Compound & Case & Method & Remark & gas-phase electronic contribution to the activation free energy at 25 °C [kJ/mol] & Solvation contribution to the Gibbs free energy of activation (implicit solvent, 25 °C) [kJ/mol] & Zero-point energy contribution to the Gibbs free energy of activation at 25 °C [kJ/mol] & Thermal correction to ΔH‡ at 25 °C (ZPE not included) [kJ/mol] & −TΔ‡S (25 °C) [kJ/mol] \\
\hline
attack of aqueous OH⁻ on the SiGe cluster model Si(OH)$_{3}$-Si(GeH$_{3}$)$_{3}$ with cleavage of the Si–Si bond & 3 further explicit waters, etchant at 1 mol/L, associative path & ωB97M-V/SMD//B3LYP-D4 & this method missed its lab check & 59.6 & -5.8 & -2.5 & -1.6 & 4.7 \\
aqueous cleavage of the In-O bond of In(OH)$_{2}$(H$_{2}$O)-OZn(OH)(H$_{2}$O)$_{2}$ (a cluster model of an oxide of In, Ga, Zn or Sn, such as IGZO or ITO) by H$_{3}$PO$_{4}$ & 3 further explicit waters, etchant at 1 mol/L, a path on which the metal first binds the new group & ωB97M-V/SMD//B3LYP-D4 & this method missed its lab check; the metal has fewer neighbors than in many solids, so may react far more easily than its film; the metal may hold too few waters; ωB97M-V's barriers on metals are below measured ones; forms with a further bridge, which can be much lower, were left out & -17.9 & 55.4 & -7.0 & -5.6 & 11.0 \\